Simulation summary

1. BaLaAgSe2S (Cmcm), self-trapped electron: r2SCAN+rVV10 (remark: no self-trapped carrier was found) polaron binding energy 0.00 eV
2. triclinic Ag2VO6As (P-1), self-trapped hole (STH): r2SCAN meta-GGA polaron binding energy 0.36 eV, height of the level above the top of the valence band 0.84 eV, lattice distortion energy 0.48 eV
3. tetragonal Be2TeSe (I-42d), self-trapped hole (STH): r2SCAN meta-GGA (remark: no self-trapped carrier was found) polaron binding energy 0.00 eV
4. monoclinic C6H6NNaO3S (P2_1/c), excess electron self-trapped as a small polaron: r2SCAN+rVV10 polaron binding energy 0.38 eV, Ec − Et 1.05 eV, lattice distortion energy 0.67 eV, hopping activation energy Ea 0.18 eV
5. rhombohedral InScO3 (R-3), excess electron self-trapped as a small polaron: r2SCAN meta-GGA (remark: no self-trapped carrier was found) polaron binding energy 0.00 eV
6. LaCuTeS (P21/c), self-trapped electron: r2SCAN meta-GGA (remark: no self-trapped carrier was found) polaron binding energy 0.00 eV
7. olivine-type calcium orthogermanate, self-trapped hole (STH): r2SCAN meta-GGA polaron binding energy 0.78 eV, height of the level above the top of the valence band 2.05 eV, lattice distortion energy 1.27 eV, hopping activation energy Ea 0.35 eV
8. W3Se4S2 (P-6m2), self-trapped electron: r2SCAN+rVV10 (remark: The perfect crystal gains by a distortion that a defect or a carrier set off in another calculation, so it is probably unstable at 0 K, and these numbers are for the undistorted form; no self-trapped carrier was found) polaron binding energy 0.00 eV
9. tetragonal Cu2SrO4 (I4_1/a), self-trapped hole (STH): r2SCAN meta-GGA (remark: no self-trapped carrier was found) polaron binding energy 0.00 eV
10. tetragonal BeMgS2 (I-42d), self-trapped hole (STH): r2SCAN meta-GGA (remark: no self-trapped carrier was found) polaron binding energy 0.00 eV
11. tetragonal TiBa4Sb4 (P4_2/nmc), self-trapped hole (STH): r2SCAN+rVV10 (remark: no self-trapped carrier was found) polaron binding energy 0.00 eV
12. normal spinel magnesium aluminate, self-trapped hole (STH): r2SCAN meta-GGA polaron binding energy 0.67 eV, height of the level above the top of the valence band 2.09 eV, lattice distortion energy 1.42 eV
13. Y4Ga2O9 (P21/c), self-trapped hole: r2SCAN meta-GGA polaron binding energy 0.83 eV, height of the level above the top of the valence band 2.19 eV, lattice distortion energy 1.36 eV, hopping activation energy Ea 0.39 eV
14. cubic Mg3Si6P8 (P4_332), excess electron self-trapped as a small polaron: r2SCAN meta-GGA (remark: no self-trapped carrier was found) polaron binding energy 0.00 eV
15. dolomite (calcium magnesium carbonate), self-trapped hole (STH): r2SCAN meta-GGA polaron binding energy 1.05 eV, height of the level above the top of the valence band 2.27 eV, lattice distortion energy 1.22 eV, hopping activation energy Ea 0.30 eV
16. orthorhombic Mg3Cs4H10 (Cmce), excess electron self-trapped as a small polaron: r2SCAN meta-GGA (remark: no self-trapped carrier was found) polaron binding energy 0.00 eV